Calculated properties

At the PBEsol with ACBN0's U's level, silver gallium oxide (AgGaO2) (space group #33) shows an average ACBN0 Hubbard U on the p orbitals of the most electronegative anion of 4.4 eV.

According to PBE with ACBN0's U's, TlCrS2 (space group #160) has an average ACBN0 Hubbard U on the p orbitals of the most electronegative anion of 3.5 eV.